[HSE06 ΔSCF on r²SCAN geometries] InGaZnO4 (amorphous, quench rate = 3 K/ps), O atom (neighbours Ga at 1.88 Å (which has 4 O), Ga at 1.88 Å (5 O), In at 2.07 Å (5 O); 3.93 Å from the defect) at an O vacancy (charge 0; the missing O was bonded to 2 In, 1 Ga and 1 Zn; nearest metals Zn at 1.5 Å, In at 1.9 Å, Ga at 2.1 Å, In at 3.0 Å and Ga at 3.6 Å) (remark: not checked against measurements; a learned potential made the glass; includes a lasting rearrangement of the glass): O 1s core-level shift (CLS) from the mean O binding energy in the pristine film = 0.25 eV
[HSE06 ΔSCF on r²SCAN+rVV10 geometries] amorphous SiO2 surface with OH at an areal density of 4.1 nm⁻², O atom (in CH3O3S; bonded to S; one of 2 alike) of the adsorbed product of the step OH* + MeSO3H → O3SMe* + H2O, at a coverage of 0.69/nm² (remark: not checked against measurements; one small patch, and a learned potential made the glass; the surface is metastable, as it has a lower form; the product may have lower forms): O 1s binding energy minus that of O bonded to S in gaseous CH3SO3H = -0.18 eV